aqueous [WO2(H2PO4)2(OH)(H2O)]⁻, distorted octahedral, singlet, ligand bound by 2 phosphoryl O, protonated at phosphoryl O ×4; ligand, in any protonation state: phosphate; ωB97M-V/SMD//B3LYP-D4 with no outer waters; IAO charge on W: 2.06 e; IAO ligand charge q(H2PO4), mean per ligand: -0.66 e; average IAO charge per oxo ligand: -0.71 e; IAO charge on the hydroxide ligand: -0.41 e; aqua ligand charge (IAO): 0.11 e; highest IAO charge on any H atom: 0.443 e
[WO2(C2HO4)(C2O4)(OH)]²⁻(aq), distorted octahedral, singlet, ligand bound by 3 carboxyl O, protonated at carboxyl O; ligand, in any protonation state: oxalate; ωB97M-V/SMD//B3LYP-D4 with no outer waters; IAO charge on W: 2.04 e; IAO charge on the C2O4 ligand: -1.39 e; IAO charge on the C2HO4 ligand: -0.74 e; average IAO charge per oxo ligand: -0.73 e; IAO charge on the hydroxide ligand: -0.44 e; highest IAO charge on any H atom: 0.433 e
[WO3(C2H4NO2)(C2H5NO2)]⁻(aq), distorted octahedral, singlet, ligand bound by 1 amine N and 2 carboxyl O, protonated at amine N; ligand, in any protonation state: glycinate; ωB97M-V/SMD//B3LYP-D4 with no outer waters; IAO charge on W: 1.97 e; IAO charge on the C2H5NO2 ligand: 0.07 e; IAO charge on the C2H4NO2 ligand: -0.50 e; average IAO charge per oxo ligand: -0.84 e; highest IAO charge on any H atom: 0.378 e
aqueous [WO3(C3H4O3)]²⁻, distorted trigonal bipyramidal, singlet, ligand bound by 1 alcohol O and 1 carboxyl O; ligand, in any protonation state: L-lactate; ωB97M-V/SMD//B3LYP-D4 with no outer waters; IAO charge on W: 2.00 e; intrinsic atomic orbital charge on the L-lactate ligand: -1.30 e; average IAO charge per oxo ligand: -0.90 e
[WF(OH)4(H2O)]⁻(aq), six-coordinate octahedral, total spin 1; ωB97M-V/SMD//B3LYP-D4 with no outer waters; IAO charge on W: 1.74 e; q_IAO(F ligand): -0.71 e; average IAO charge per hydroxide ligand: -0.54 e; aqua ligand charge (IAO): 0.14 e; highest IAO charge on any H atom: 0.431 e; spin population on W: 1.83